Calculated properties

MnBiO4 (space group Cmmm), (010) surface, 6.7 Å film | r2SCAN | average DOS within approximately ±0.2 eV of the Fermi level 0.265 states/eV per atom | near-E_F spin polarization 26.25 % | maximum atom-resolved spin moment 2.779 Bohr magnetons